Calculated properties

* MoTl$_{3}$F$_{7}$ (space group Cm, #8): r2SCAN+U other spins edge below the valence band top 1.23 eV, other spins edge above the conduction band bottom 0.29 eV
* SnMnMgF$_{6}$ (space group P312, #149): r2SCAN+U other spins edge below the valence band top 0.75 eV, other spins edge above the conduction band bottom 0.23 eV
* Cu$_{2}$BiCl$_{6}$ (space group C2, #5): r2SCAN+U+rVV10 other spins edge below the valence band top 0.36 eV, other spins edge above the conduction band bottom 2.61 eV
* K2BaPu3O12 (space group P-1): r2SCAN+U other spins edge below the valence band top 0.22 eV, other spins edge above the conduction band bottom 0.04 eV
* C$_{11}$H$_{12}$Cl$_{4}$CuN$_{2}$ (space group C2/c, #15): r2SCAN+rVV10 other spins edge below the valence band top 0.08 eV, other spins edge above the conduction band bottom 1.19 eV
* PuZnRbTe$_{3}$ (space group Cmcm, #63): r2SCAN+rVV10 other spins edge below the valence band top 0.67 eV, other spins edge above the conduction band bottom 1.08 eV
* TlCeBr4 (space group C2/c): r2SCAN+U other spins edge below the valence band top 0.72 eV, other spins edge above the conduction band bottom 0.87 eV
* Rb$_{7}$GdFe$_{6}$O$_{34}$P$_{8}$ (space group P$\bar{1}$, #2): r2SCAN+U other spins edge below the valence band top 0.11 eV, other spins edge above the conduction band bottom 0.01 eV
* Fr2VSe3 (space group Cmcm): r2SCAN+rVV10 other spins edge below the valence band top 0.09 eV, other spins edge above the conduction band bottom 0.61 eV
* K$_{2}$Co(SO$_{4}$)$_{2}$·6H$_{2}$O (space group P2$_{1}$/c, #14): r2SCAN+U other spins edge below the valence band top 0.30 eV, other spins edge above the conduction band bottom 0.96 eV
* FeBa$_{3}$F$_{9}$ (space group Pnma, #62): r2SCAN+U other spins edge below the valence band top 0.06 eV, other spins edge above the conduction band bottom 3.39 eV
* UCa$_{2}$Na$_{3}$O$_{6}$ (space group C2/m, #12): r2SCAN+U other spins edge below the valence band top 1.40 eV, other spins edge above the conduction band bottom 0.09 eV
* SrMo(BO3)2 (space group R-3): r2SCAN+U other spins edge below the valence band top 1.36 eV, other spins edge above the conduction band bottom 1.22 eV
* V$_{2}$GdLaO$_{8}$ (space group I$\bar{4}$m2, #119): r2SCAN meta-GGA other spins edge below the valence band top 0.02 eV, other spins edge above the conduction band bottom 0.07 eV
* CrMn$_{3}$O$_{6}$ (space group R$\bar{3}$, #148): r2SCAN+U other spins edge below the valence band top 1.57 eV, other spins edge above the conduction band bottom 1.87 eV
* Li2SrPaF8 (space group I-4): r2SCAN meta-GGA other spins edge below the valence band top 5.37 eV, other spins edge above the conduction band bottom 0.65 eV
* RhCrSbO$_{6}$ (space group P4$_{2}$nm, #102): r2SCAN+U other spins edge below the valence band top 0.43 eV, other spins edge above the conduction band bottom 1.47 eV
* UCaKBr$_{6}$ (space group P$\bar{3}$1c, #163): r2SCAN+U other spins edge below the valence band top 2.47 eV, other spins edge above the conduction band bottom 0.53 eV
* C$_{10}$H$_{10}$CoN$_{12}$O$_{2}$ (space group P2$_{1}$/c, #14): r2SCAN+rVV10 other spins edge below the valence band top 0.21 eV, other spins edge above the conduction band bottom 0.18 eV
* C20H20Cl2CoN4O10 (space group P-1): r2SCAN+rVV10 other spins edge below the valence band top 0.39 eV, other spins edge above the conduction band bottom 0.32 eV
* PuYNaCl$_{6}$ (space group P$\bar{3}$1c, #163): r2SCAN+U other spins edge below the valence band top 4.70 eV, other spins edge above the conduction band bottom 0.19 eV
* NiB$_{2}$F$_{8}$ (space group C2/c, #15): r2SCAN+U+rVV10 other spins edge below the valence band top 0.11 eV, other spins edge above the conduction band bottom 2.49 eV
* CrBaRbF$_{6}$ (space group Imma, #74): r2SCAN+U other spins edge below the valence band top 1.46 eV, other spins edge above the conduction band bottom 1.34 eV
* Mn$_{2}$CuCaBa$_{2}$F$_{14}$ (space group C2/c, #15): r2SCAN+U other spins edge below the valence band top 1.23 eV, other spins edge above the conduction band bottom 1.99 eV